Computed values

DFT (LDA) run on MoTe2, two-dimensional structure finished: electron affinity = 4.00 eV
DFT-r2SCAN run on MoSSe, two-dimensional structure, two stacked monolayers, same orientation, sulfur over hollow sites (remark: doubtful) finished: electron affinity = 3.71 eV
optB86b-vdW run on WSeTe, two-dimensional structure (remark: doubtful) finished: electron affinity = 3.31 eV
DFT-PBE run on GeBi2Te4, two-dimensional structure, parallel-stacked bilayer with Te directly above non-interfacial Te finished: electron affinity = 3.94 eV
DFT-HSE06 run on ZrNBr, sheet finished: electron affinity = 4.31 eV
revTPSS run on BP, two-dimensional structure finished: electron affinity = 4.14 eV
PBE+D4 run on Bi2Se3, two-dimensional structure, bilayer, 180° twist, Se on top of Bi finished: electron affinity = 5.06 eV
r²SCAN+rVV10 run on CdSc2Se4, two-dimensional structure finished: electron affinity = 4.10 eV
r²SCAN+D3(BJ) run on BiSbSe2Te, sheet finished: electron affinity = 4.58 eV
DFT (LDA) run on ScSbSe2Te, sheet, two layers, parallel, Te over Sb (remark: doubtful) finished: electron affinity = 4.11 eV
PBEsol+D3 run on InTe, sheet, two layers, turned 180°, Te over a hollow finished: electron affinity = 4.16 eV
PBE+D3(BJ) run on SnS2, two-dimensional structure, bilayer, 0° twist, S atop S finished: electron affinity = 5.26 eV